First-principles data

[DFT-r2SCAN] GdAl0.625Sc0.375O3 (space group Pnma), random alloy: volume = 11.2 Å³/atom
[r2SCAN with HSE06 band edges] BaGe4O9 (space group P321), vacant Ge site, 6g site at (0.15, 0.66, 0.59): zero phonon line (electron capture at charge -1) = 2.66 eV, relaxation energy (electron capture at charge -1) = 2.23 eV, mean phonon energy (electron capture at charge -1) = 80 meV, classical barrier to nonradiative capture (electron capture at charge -1) = 0.02 eV
[r2SCAN+rVV10 with HSE06 band edges] monoclinic InSe (space group C2/m), In vacancy, in the growth that favours it most (remark: further charges may be stable): formation energy with Fermi level at valence band top (charge -3) = 4.93 eV
[DFT-r2SCAN] C (space group Fd-3m), Al on C's site next to interstitial C (remark: Al_C–C_i(+2) has rearranged away from the named sites): binding energy (positive if they attract) (Al_C(+1) + C_i(+1) → Al_C–C_i(+2)) = 3.85 eV
[r2SCAN with HSE06 band edges] BaNbSbO6 (space group P-31c), Si-for-Sb substitution (remark: further charges may be stable): emission width at 300 K (electron capture at charge 0) = 0.88 eV
[r2SCAN with HSE06 band edges] Sr4RhTaO8 (space group Cmmm), vacant Sr site, 4j site at (0, 0.15, 0.5) (remark: further charges may be stable): transition level above valence band (-1/-2) = 0.90 eV, transition level below conduction band (-1/-2) = 2.60 eV
[DFT-r2SCAN] Ba2InNbO6(110) surface (space group Fm-3m), terminated by 2 O over Ba2InNbO2, from the bulk band edges: ionization energy = 6.30 eV
[DFT-r2SCAN] YSc (space group Pmma), (001) surface, ending in Y over Sc: tensile surface stress averaged over directions = 1.0 N/m
[r2SCAN+rVV10] HoTe2O5Cl (space group P-1): layer spacing in the crystal = 9.78 Å, shortest contact between layers = 3.35 Å
[DFT-HSE06] Au3ScO6 (space group P-1), Cl on O's site, site 2i at 0.24 0.69 0.15: transition level above valence band (+1/0) = 1.74 eV, transition level below conduction band (+1/0) = 0.80 eV
[r2SCAN+rVV10] Ca1.5Sr0.5N (space group R-3m), random alloy: mean nearest neighbour distances (Ca–N) = 2.42 Å, mean nearest neighbour distances (Sr–N) = 2.57 Å
[DFT-r2SCAN] BaLaAlO4(010) surface (space group P212121), terminated by half a plane of La2O2 over BaO, pattern: 1 of 2 that end so: filled surface states above valence top = 0.10 eV, empty surface states below conduction bottom = 1.62 eV, tensile surface stress averaged over directions = -0.2 N/m
[r2SCAN+rVV10 with HSE06 band edges] Cd4SeS3 (space group Pmn21), Li-for-Cd substitution, 2a (0, 0.16, 0) (remark: further charges may be stable): zero phonon line (electron capture at charge 0) = 1.72 eV, relaxation energy (electron capture at charge 0) = 0.63 eV, mean phonon energy (electron capture at charge 0) = 19 meV, lower bound on the Huang Rhys factor (electron capture at charge 0) = 33.3, classical barrier to nonradiative capture (electron capture at charge 0) = 0.48 eV, emission peak if radiative (electron capture at charge 0) = 1.09 eV
[r2SCAN+rVV10] BiInTe(100) surface (space group Pnma), terminated by InTe over Bi: tensile surface stress averaged over directions = 0.6 N/m
[r2SCAN with HSE06 band edges] cation-ordered rock-salt Li3NbO4, Er-for-Li substitution (remark: further charges may be stable): emission width at 300 K (hole capture at charge +1) = 0.72 eV
[r2SCAN with HSE06 band edges] GaAlF6 (space group R-3), S-for-F substitution (remark: further charges may be stable): emission width at 300 K (hole capture at charge -1) = 0.76 eV